Computed values

dicobalt arsenide [No. 139] by r2SCAN meta-GGA → formation energy -0.01 eV per atom [experimental value: Co2As (phase not stated): formation enthalpy -39.7 kJ/mol (298.15 K)]
CuO6PbPt2 [No. 65] by WC (remark: doubtful: it includes the strain energy of another functional's geometry) → formation energy -0.66 eV per atom
Hf2SSe5Sn [No. 156] by r2SCAN+rVV10 (remark: doubtful: it includes the strain energy of another functional's geometry) → formation energy -1.23 eV per atom
Cu3Ni2Zr [No. 191] by DFT-LDA (remark: doubtful: it includes the strain energy of another functional's geometry) → formation energy -0.19 eV per atom
Au4SbSi3 [No. 139] by PET-OMat-S (machine-learned potential) → formation energy 0.14 eV per atom
ordered TiS1.5Te0.25Se0.25 [No. 1] by rev-vdW-DF2 → formation energy -1.21 eV per atom
Ge4W3 [No. 139] by rev-vdW-DF2 (remark: doubtful: it includes the strain energy of another functional's geometry) → formation energy 0.07 eV per atom
C2PbSnV4 [No. 187] by DFT (PBEsol) → formation energy -0.35 eV per atom
HgK2Se4Sn [No. 121] by r2SCAN meta-GGA → formation energy -0.87 eV per atom
ClSbSe [No. 8] by SG4 (remark: doubtful: it includes the strain energy of another functional's geometry) → formation energy -0.46 eV per atom
Ti3MoAl2 [P-3m1] by DFT-LDA (remark: doubtful: it includes the strain energy of another functional's geometry) → formation energy -0.38 eV per atom
Mo2N2SiTi [No. 99] by DFT (PBEsol) → formation energy -0.39 eV per atom
Ag2Co5Cu [No. 65] by PET-OMat-S (machine-learned potential) → formation energy 0.35 eV per atom
Ni4Si4Y3 [No. 71] by DFT (PBEsol) → formation energy -0.84 eV per atom
BiO6Y3 [No. 148] by DFT (PBEsol) → formation energy -3.03 eV per atom
AuPdSi4 [No. 123] by PET-OMat-S (machine-learned potential) → formation energy 0.01 eV per atom
Al6NiPtRh4 [No. 123] by DFT (PBEsol) → formation energy -0.98 eV per atom
Mg2LaZnAs3 [P63/mmc] by HSE06 hybrid DFT → formation energy -0.97 eV per atom
CuPo2Rb2 [No. 72] by optB88-vdW → formation energy -0.57 eV per atom
ordered Sn0.25Si0.75BiS [No. 1] by PET-OMat-S+D3(BJ) (machine-learned potential) → formation energy -0.21 eV per atom
ordered WSe1.2Te0.8 [No. 164] by HSE06 hybrid DFT (remark: doubtful: it includes the strain energy of another functional's geometry) → formation energy -0.12 eV per atom
Be3PbS4 [No. 215] by DFT (PBEsol) → formation energy -0.59 eV per atom
AgPd2Sn [No. 47] by r2SCAN meta-GGA → formation energy -0.30 eV per atom
Ba2CaF6 [No. 139] by PET-MAD-S 1.6 (machine-learned potential) → formation energy -4.13 eV per atom